Computed values

GFN1-xTB (tight binding) gives ordered Ga$_{0.75}$Al$_{0.25}$N (space group Pm) (at a pressure of 5 GPa) a volume of 12.2 Å³/atom.
PET-OMAD-S (machine-learned potential) gives Al3 As2 Ga1 P2 (space group Pm) a volume of 21.6 Å³/atom.
MACE-MPA-0 (machine-learned potential) predicts that Ge2 Sb3 Sc1 Se8 (space group C222) has a volume of 26.0 Å³/atom.
GGA-PBEsol predicts that Ge2 N4 Sn1 (space group Pm) has a volume of 13.6 Å³/atom.
GGA-PBE predicts that La3Mn2Co7Ga6 (space group Cmmm) has a volume of 16.1 Å³/atom.
LDA predicts that O1 Pb5 S4 (space group I4/mmm) has a volume of 23.0 Å³/atom.
PET-MAD-S 1.6+D3(BJ) (machine-learned potential) gives Bi3 In1 S3 Se3 (space group R3m) (+1% equibiaxial strain in (001)) a volume of 26.6 Å³/atom.
GGA-PBEsol gives Ni1 Rh1 Ru2 (space group P2/m) (at a pressure of 5 GPa) a volume of 12.6 Å³/atom.